DFT results

PBEsol predicts that tetragonal Lu1 O8 Si2 Ta1 (I$\bar{4}$) has a wavenumber of the lowest-lying optical phonon at the Brillouin zone centre (negative if imaginary) of 141.9 cm-1, an average ε$_∞$ of 4.597, an isotropic average of the lattice thermal conductivity tensor at 300 K of 10.89 W/m-K, a lattice thermal conductivity perpendicular to the c axis at 300 K of 12.37 W/m-K, a phonon thermal conductivity along the c-axis at 300 K of 7.933 W/m-K and a mean κ$_{lat}$ of the monoisotopic crystal at T = 300 K of 10.90 W/m-K.
PBEsol gives rhombohedral O6 Pb1 Sc2 Zr1 (R3) a wavenumber of the lowest-lying optical phonon at the Brillouin zone centre (negative if imaginary) of 85.06 cm-1, an average ε$_∞$ of 5.573, a polarization-averaged long-wavelength refractive index of 2.361 and a double refraction (n$_e$ − n$_o$) of -0.070.
PBEsol gives monoclinic Cd4 Hg2 S3 Se2 Te1 (C2) a wavenumber of the lowest-lying optical phonon at the Brillouin zone centre (negative if imaginary) of 19.97 cm-1.
r2SCAN predicts that SbGaSO6 (P312) (remark: doubtful: two programs disagree under PBEsol) has a wavenumber of the lowest-lying optical phonon at the Brillouin zone centre (negative if imaginary) of -126.1 cm-1.
r2SCAN predicts that WAlO4 (Cmmm) (+3.6% biaxial strain in the (010) plane, other dimensions held) (remark: doubtful) has a wavenumber of the lowest-lying optical phonon at the Brillouin zone centre (negative if imaginary) of 43.89 cm-1.
r2SCAN predicts that tetragonal ordered Sn$_{0.125}$Si$_{0.875}$C (P$\bar{4}$m2) has a wavenumber of the lowest-lying optical phonon at the Brillouin zone centre (negative if imaginary) of 113.0 cm-1, an isotropic average of the lattice thermal conductivity tensor at 300 K of 168.8 W/m-K, a lattice thermal conductivity perpendicular to the c axis at 300 K of 216.3 W/m-K, a phonon thermal conductivity along the c-axis at 300 K of 73.87 W/m-K and a mean κ$_{lat}$ of the monoisotopic crystal at T = 300 K of 205.1 W/m-K.
PBEsol gives β-tungsten disilicide (-0.8% uniaxial deformation along [11$\bar{2}$0]) a wavenumber of the lowest-lying optical phonon at the Brillouin zone centre (negative if imaginary) of 155.0 cm-1.
r2SCAN gives orthorhombic Ca2 Ni1 Pd1 Zn1 (Imm2) (under biaxial strain of -1.5% in the (001) plane) a wavenumber of the lowest-lying optical phonon at the Brillouin zone centre (negative if imaginary) of 106.1 cm-1.
PET-OMat-S (machine-learned potential) predicts that purple plague (AuAl2) (Fm-3m) (-1.5% biaxial strain in the (111) plane, other dimensions held) has a wavenumber of the lowest-lying optical phonon at the Brillouin zone centre (negative if imaginary) of 219.6 cm-1.
HSE06 gives trigonal ordered Mg$_{0.25}$Hg$_{0.5}$Zn$_{0.25}$Te (P3m1) ([11$\bar{2}$0], [0001] shear strain component = +3.38%) a wavenumber of the lowest-lying optical phonon at the Brillouin zone centre (negative if imaginary) of 21.02 cm-1.
r2SCAN gives tetragonal In1 Ti2 W1 (P4/mmm) (+2% uniaxial deformation along [110]) a wavenumber of the lowest-lying optical phonon at the Brillouin zone centre (negative if imaginary) of 116.5 cm-1.
r2SCAN gives MnCo2Ga3 (P4/mmm) (-3.6% biaxial strain in the (110) plane, other dimensions held) a wavenumber of the lowest-lying optical phonon at the Brillouin zone centre (negative if imaginary) of 118.4 cm-1.
SevenNet-l3i5 (machine-learned potential) gives hexagonal Fe1 Pd5 (P$\bar{6}$2m) a wavenumber of the lowest-lying optical phonon at the Brillouin zone centre (negative if imaginary) of 92.42 cm-1.
SevenNet-0 (machine-learned potential) gives hexagonal As3 Y1 Zn3 (P6$_3$/mmc) a wavenumber of the lowest-lying optical phonon at the Brillouin zone centre (negative if imaginary) of 13.44 cm-1.
MACE-MPA-0 (machine-learned potential) predicts that Sc2InS (R3m) has a wavenumber of the lowest-lying optical phonon at the Brillouin zone centre (negative if imaginary) of 82.97 cm-1.
HISS predicts that L12 zirconium trialuminide (Pm$\bar{3}$m) (pressure: 3 GPa) has a wavenumber of the lowest-lying optical phonon at the Brillouin zone centre (negative if imaginary) of 236.7 cm-1.
SG4 predicts that cubic In1 Rh2 Sc1 (Fm$\bar{3}$m) has a wavenumber of the lowest-lying optical phonon at the Brillouin zone centre (negative if imaginary) of 167.7 cm-1.
PBEsol predicts that Fe2Al3Ga (C2) (+1% biaxial strain in the (001) plane) has a wavenumber of the lowest-lying optical phonon at the Brillouin zone centre (negative if imaginary) of 106.9 cm-1.
PET-OMat-S (machine-learned potential) gives rhombohedral K2 Li1 Sb1 (R3m) a wavenumber of the lowest-lying optical phonon at the Brillouin zone centre (negative if imaginary) of 84.00 cm-1.
HISS gives trigonal Ge1 I1 O6 Sc1 (P312) a wavenumber of the lowest-lying optical phonon at the Brillouin zone centre (negative if imaginary) of -93.11 cm-1.
PET-OMat-S (machine-learned potential) gives YScCu2 (Fm-3m) a wavenumber of the lowest-lying optical phonon at the Brillouin zone centre (negative if imaginary) of 71.79 cm-1.
PBEsol predicts that tetragonal Nb1 Re2 Zr1 (P4/mmm) ([100], [001] shear strain component = +3.38%) has a wavenumber of the lowest-lying optical phonon at the Brillouin zone centre (negative if imaginary) of 126.0 cm-1.
r²SCAN+D3(BJ) gives monoclinic O6 S1 Sb2 (C2/c) a wavenumber of the lowest-lying optical phonon at the Brillouin zone centre (negative if imaginary) of 51.61 cm-1, an average ε$_∞$ of 4.056 and a polarization-averaged long-wavelength refractive index of 2.014.
PET-OMat-S (machine-learned potential) predicts that tetragonal Mn1 Sn1 Zn1 (P4/nmm) (remark: not the ground state) has a wavenumber of the lowest-lying optical phonon at the Brillouin zone centre (negative if imaginary) of 77.72 cm-1.